First-principles data

Crystal; Space group; Functional; Net moment [μB/atom]
AlCr5Se8; F-43m, cubic; r2SCAN; 1.2
Gd2OS2; P21/c, monoclinic; r2SCAN; 0.0
Ca3PuTi4O12; Pm, monoclinic; r²SCAN+U; 0.3
CsMnScS3; Cmcm; r²SCAN+rVV10; 0.0
Sc2CrFe3; P63/mmc, hexagonal; r2SCAN; 0.5
BaLaRh2Sb2; P-3m1, trigonal; r²SCAN+rVV10; 0.0
Nb3V3Sn2; Pmm2, orthorhombic; r2SCAN; 0.0
CoIn2Te4; I-42m, tetragonal; r²SCAN+rVV10; 0.0
Ti3Mn2Pt; P4/mmm; r2SCAN; 0.0
Mn6(P3O10)(P2O7)2; P21/m, monoclinic; r²SCAN+U; 0.8
K2NpI6; R-3, rhombohedral; r²SCAN+rVV10; 0.0
MnSn3Br6Cl2; C2/m, monoclinic; r²SCAN+U+rVV10; 0.0